crystal; functional; remark; result
elementary step (CH3)3CNH* + * → (CH3)3CN* + H* on tetragonal WSi2(112) with Si termination; rev-vdW-DF2; -; "N-H bond length in the transition state (breaking bond) 1.58 Å; magnitude of the imaginary vibrational wavenumber at the saddle point, slab kept rigid 1156 cm-1; Bader charge on the adsorbate in the transition state (net) -1.21 e; zero-point energy correction to the forward activation energy -0.18 eV"
reaction CH2NH2* → CH2NH* + H* on Si-terminated ZrSi2(021) (axes c < a < b); rev-vdW-DF2; -; "N-H bond length in the transition state (breaking bond) 1.56 Å; magnitude of the imaginary vibrational wavenumber at the saddle point, slab kept rigid 1171 cm-1; Bader charge on the adsorbate in the transition state (net) -1.10 e; zero-point energy correction to the forward activation energy -0.24 eV"
loss of one H atom from adsorbed CH2NH to the Co/Si-terminated CoSi(100) surface, leaving CH2N* and H*; rev-vdW-DF2; -; "N-H bond length in the transition state (breaking bond) 1.56 Å; magnitude of the imaginary vibrational wavenumber at the saddle point, slab kept rigid 1354 cm-1; Bader charge on the adsorbate in the transition state (net) -0.96 e; zero-point energy correction to the forward activation energy -0.23 eV"
conversion of Ta(NH3)Cl3* to Ta(HCl)(NH2)Cl2* on N-terminated ε-TaN(10-11); rev-vdW-DF2; -; "N-H bond length in the transition state (breaking bond) 1.47 Å; Cl–H distance in the transition state, forming bond 1.47 Å; magnitude of the imaginary vibrational wavenumber at the saddle point, slab kept rigid 579 cm-1; Bader charge on the adsorbate in the transition state (net) -0.12 e; zero-point energy correction to the forward activation energy -0.21 eV"
surface step NH3* + O* ⟶ NH2* + OH* on Al3Ti(110) terminated by Al; rev-vdW-DF2; the barrier may be too low, as DFT didn't follow the whole path; "N-H bond length in the transition state (breaking bond) 1.50 Å; H–O distance in the transition state, forming bond 1.13 Å; magnitude of the imaginary vibrational wavenumber at the saddle point, slab kept rigid 417 cm-1; Bader charge on the adsorbate in the transition state (net) -1.75 e; zero-point energy correction to the forward activation energy -0.12 eV"
reaction NH3* + O* → NH2* + OH* on the Ir(111) surface; rev-vdW-DF2; -; "N-H bond length in the transition state (breaking bond) 1.41 Å; H–O distance in the transition state, forming bond 1.12 Å; magnitude of the imaginary vibrational wavenumber at the saddle point, slab kept rigid 468 cm-1; Bader charge on the adsorbate in the transition state (net) -0.57 e; zero-point energy correction to the forward activation energy -0.14 eV"
the reaction NH2* → NH* + H* on Al/Rh-terminated RhAl(110); rev-vdW-DF2; -; "N-H bond length in the transition state (breaking bond) 1.39 Å; magnitude of the imaginary vibrational wavenumber at the saddle point, slab kept rigid 1240 cm-1; Bader charge on the adsorbate in the transition state (net) -1.05 e; zero-point energy correction to the forward activation energy -0.22 eV"
reaction N2H4* + Cl* → NH2NH* + HCl* on the Rh(111) surface; rev-vdW-DF2; -; "N-H bond length in the transition state (breaking bond) 1.63 Å; H–Cl distance in the transition state, forming bond 1.40 Å; magnitude of the imaginary vibrational wavenumber at the saddle point, slab kept rigid 183 cm-1; Bader charge on the adsorbate in the transition state (net) -0.27 e; zero-point energy correction to the forward activation energy -0.16 eV"
the reaction MoO(NH3)* → MoO(NH2)* + H* on Mo/N-terminated β-Mo2N(001); rev-vdW-DF2; -; "N-H bond length in the transition state (breaking bond) 1.30 Å; magnitude of the imaginary vibrational wavenumber at the saddle point, slab kept rigid 1053 cm-1; Bader charge on the adsorbate in the transition state (net) -0.53 e; zero-point energy correction to the forward activation energy -0.17 eV"
loss of one H atom from adsorbed CHNH to the Co/Si-terminated CoSi2(110) surface, leaving HCN* and H*; rev-vdW-DF2; -; "N-H bond length in the transition state (breaking bond) 1.48 Å; magnitude of the imaginary vibrational wavenumber at the saddle point, slab kept rigid 1090 cm-1; Bader charge on the adsorbate in the transition state (net) -1.33 e; zero-point energy correction to the forward activation energy -0.23 eV"
dissociation of adsorbed NH2 into NH* and H* on Si-terminated C54 TiSi2(111); rev-vdW-DF2; -; "N-H bond length in the transition state (breaking bond) 1.47 Å; magnitude of the imaginary vibrational wavenumber at the saddle point, slab kept rigid 1343 cm-1; Bader charge on the adsorbate in the transition state (net) -1.26 e; zero-point energy correction to the forward activation energy -0.20 eV"
adsorbate reaction NH* + O* ⟶ OH* + N* on the (10-15) surface of ruthenium; rev-vdW-DF2; -; "N-H bond length in the transition state (breaking bond) 1.24 Å; H–O distance in the transition state, forming bond 1.25 Å; magnitude of the imaginary vibrational wavenumber at the saddle point, slab kept rigid 1247 cm-1; Bader charge on the adsorbate in the transition state (net) -1.39 e; zero-point energy correction to the forward activation energy -0.11 eV"